tetragonal Ti2N (P42/mnm), vacancy-assisted vanadium migration, occupying the Ti lattice site, associated with a missing Ti atom
functional: optB86b-vdW on r2SCAN geometries
μ(V) at the transition state: 0.45 μB

trigonal Ni2Al3 (P-3m1), vanadium substituting for Al, most stable of the symmetry-inequivalent sites
functional: PBEsol on r2SCAN geometries
local magnetic moment on V: 0 μB

Ni3Si (Pm-3m), V migration by the interstitial mechanism
functional: RPBE on r2SCAN geometries
magnetic moment of V in the lowest-energy state: 0.53 μB